- Mg1 O6 Zn5(100) surface (C2/m, no. 12), 12.8 Å film: HISS calculated E$_{g}$ (direct) 3.578 eV
- Ca1 Se4 Y2(110) surface (Imma, no. 74), 14.5 Å film: HSEsol+SOC calculated E$_{g}$ (direct) 2.213 eV
- CaAgAsO4 (I-4), (100) surface, 13.9 Å film: vdW-DF2 calculated E$_{g}$ (direct) 1.544 eV
- Ga1 Sb1 Te3 (P2$_{1}$/m, no. 11), sheet, 1 layer: DFT-LDA calculated E$_{g}$ (direct) 0.427 eV
- K4 Sb2 Zn1 (R$\bar{3}$m, no. 166): r2SCAN+D3(BJ) calculated E$_{g}$ (direct) 1.409 eV
- I5 K3 Na2 (Immm, no. 71): r2SCAN meta-GGA calculated E$_{g}$ (direct) 4.402 eV
- As1 Cd1 I1 Sr1 (R$\bar{3}$m, no. 166), sheet, 2 layers: HSE06+D3 calculated E$_{g}$ (direct) 1.445 eV
- SrZrSe3 (Pnma), (010) surface, 3.9 Å film: r2SCAN meta-GGA calculated E$_{g}$ (direct) 1.944 eV
- Al1 F6 Na1 Tl2(110) surface (Fm$\bar{3}$m, no. 225), 11.7 Å film: HSE06 hybrid DFT calculated E$_{g}$ (direct) 5.167 eV
- In2Ga3P5 (I-4m2), (100) surface, 4.0 Å film: HSEsol+SOC calculated E$_{g}$ (direct) 2.225 eV [measured: Ga0.6In0.4P (alloy, F-43m): band gap 1.85 eV (approximate; 30-35 nm film made by In ion implantation of GaP(111) and annealing)]
- Hf2 Pt1 Se10 Sn2 (Cm, no. 8), sheet, 1 layer: r2SCAN meta-GGA calculated E$_{g}$ (direct) 1.403 eV
- Br2 Cl1 Cs3(10$\bar{1}$0) surface (P$\bar{3}$m1, no. 164), 8.7 Å film: HSE06 hybrid DFT calculated E$_{g}$ (direct) 4.130 eV
- CdInPSe (R3m), (11-20) surface, 4.2 Å film: HSE06 hybrid DFT calculated E$_{g}$ (direct) 2.658 eV
- scandium(III) selenide (Sc$_{2}$Se$_{3}$) (Fddd, no. 70): HISS calculated E$_{g}$ (direct) 1.887 eV [measured: band gap 2.13 eV]
- Ag1 Rb1 S3, (001) film, about 10 Å thick (on the ordered crystal's own axes), with Te for the outermost S: sX-LDA calculated E$_{g}$ (direct) 1.969 eV
- La2 Li1 O6 Sb1 (P2$_{1}$/c, no. 14): HSEsol+SOC calculated E$_{g}$ (direct) 6.227 eV
- Be1 Na1 P1(11$\bar{2}$0) surface (P$\bar{6}$m2, no. 187), 20.1 Å film: HSE06 hybrid DFT calculated E$_{g}$ (direct) 1.681 eV
- La4 S1 Se5(100) surface (Immm, no. 71), 4.3 Å film: HSE06 hybrid DFT calculated E$_{g}$ (direct) 3.298 eV
- As1 Be1 Li1(11$\bar{2}$0) surface (P6$_{3}$mc, no. 186), 5.8 Å film: HSE06 hybrid DFT calculated E$_{g}$ (direct) 1.568 eV
- Y6NiBr10 (P-1), (010) surface, 8.1 Å film: r2SCAN+rVV10 calculated E$_{g}$ (direct) 0.738 eV
- Bi1 Cl6 Cs1 Pb1(11$\bar{2}$0) surface (P312, no. 149), 3.7 Å film: HSE06 hybrid DFT calculated E$_{g}$ (direct) 3.966 eV
- Ag2 Hg1 S3 Sn1 Te1(010) surface (Cm, no. 8), 16.3 Å film: HSE06 hybrid DFT calculated E$_{g}$ (direct) 1.508 eV
- As1 Ga1 In1 Sb1(110) surface (P222$_{1}$, no. 17), 4.3 Å film: DFT (PBEsol) calculated E$_{g}$ (direct) 1.168 eV
- Be1 S2 Zn1 (Cm, no. 8): HSEsol calculated E$_{g}$ (direct) 4.293 eV